Crystal	Space group	Case	Theory	Remark	Result
Sc₂IrCrO₈	Cmmm	-	DFT-HSE06	-	max. atomic spin moment ms 1.203 Bohr magnetons
BaMo2F8	Immm	(010) surface, 12.5 Å film	DFT-r2SCAN	not the ground state	max. atomic spin moment ms 1.931 Bohr magnetons
NbOBrI₂	C2/m	molybdenum at the niobium position, substitution level 1/6	rVV10	doubtful: the result may have an error that comes from the set-up or the analysis	max. atomic spin moment ms 0.509 Bohr magnetons
La₂ScTiO₆	P2₁/c	(010) surface plane, film 8.5 angstroms in thickness	DFT-HSE06	-	max. atomic spin moment ms 0.719 Bohr magnetons
MnBiSe2I	C2/m	-	DFT-PBEsol	not the ground state	max. atomic spin moment ms 4.349 Bohr magnetons
elpasolite Rb₂NaCuF₆	-	zinc at the copper position, substitution level 1/4	DFT-r2SCAN	-	max. atomic spin moment ms 1.154 Bohr magnetons
Ir₂HgO₆	P3̄1m	-	DFT-HSE06	-	max. atomic spin moment ms 1.039 Bohr magnetons
ordered K₀.₅Li₀.₅CuCl₂	I222	neutral chlorine vacancy, supercell of 32 atoms	DFT-r2SCAN	doubtful: the result may have an error that comes from the set-up or the analysis	max. atomic spin moment ms 0.133 Bohr magnetons
americium trichloride (AmCl₃)	P6₃/m	-	PBEsol+SOC	-	max. atomic spin moment ms 5.641 Bohr magnetons; maximum magnitude of the site-projected orbital moment 1.769 Bohr magnetons
PuI3	Cmcm	-	LDA+U+SOC	doubtful: differences from other cells or methods may come from unequal k-meshes, smearings or other settings	max. atomic spin moment ms 4.652 Bohr magnetons; maximum magnitude of the site-projected orbital moment 3.919 Bohr magnetons
MgMn₂Cl₆	C2/m	nanosheet, N = 2 layers	r²SCAN+rVV10	not the ground state	max. atomic spin moment ms 4.566 Bohr magnetons
MnNb2S6	-	sheet	DFT-HSE06	-	max. atomic spin moment ms 3.346 Bohr magnetons